Simulation summary

| Crystal | Symmetry | Case | Theory | Remark | Result |
|---|---|---|---|---|---|
| monoclinic hafnium dioxide | P2$_{1}$/c | phosphorus at the oxygen position, threefold-coordinated O site, charge state -1, P displaced off-site on relaxation | HSE06 hybrid DFT | - | closest P···Hf contact distance among Hf atoms adjacent to P or to its site before relaxation 2.38 Å; longitudinal spring constant between phosphorus and its nearest hafnium atom among the neighbors of its relaxed and initial positions 12.8 eV/Å²; P–Hf distance for the 2nd nearest Hf atom among the neighbors of P and of its initial site 2.39 Å; P–Hf stretching force constant for the 2nd nearest Hf atom among the neighbors of P and of its initial site 11.2 eV/Å²; P–Hf distance for the 3rd nearest Hf atom among the neighbors of P and of its initial site 2.57 Å; k$_{stretch}$(P–Hf) for the 3rd closest Hf to P among those adjacent to it or to its initial site 5.0 eV/Å² |
| a free-standing (111) film of 6 cation layers cut from polar orthorhombic (Pca21) Hf0.5Zr0.5O2 | - | polar axis c, Hf and Zr in alternate planes, with 1 × (OH⁻ added on the positive face and H⁺ added on the negative face), doped with 1 Ge for Hf per 45 Å² cell, dopants in the outermost cation layer at the polarization's positive face | r2SCAN+rVV10 | not checked against measurements | ΔE$_{sol}$(Ge) (rutile GeO$_{2}$ in, monoclinic HfO$_{2}$ out) 0.425 eV per Ge |
| Sc-substituted InGaZnO$_{4}$ (R3m, 11.1% of the Zn sublattice, 1.4×10²¹ cm⁻³) | - | Ga and Zn on separate crystal planes, periodically arranged neutral dopants, cell fixed to the undoped r2SCAN one, spin-orbit interaction omitted | LAK on r2SCAN geometries | the same calculation in HSE06 missed its lab check | cc component of the optical mass tensor for undoped host bands rigidly filled to the same electron density 0.518 m_0; conductivity effective mass perpendicular to c (pristine host, rigid-band model, same electron density) 0.444 m_0 |
| (110) face of bare tantalum | - | ordered monolayer of the phosphonic acid C11H23O3P (R-PO(OH)2 → RPO3H* + ½ H2, R = undec-10-enyl), grafting density 3.72 molecules/nm², 2 per simulation cell | rev-vdW-DF2 | this kind of calculation missed its lab check; such tilts were far too large | average tail tilt angle from the surface normal 48.5 ° |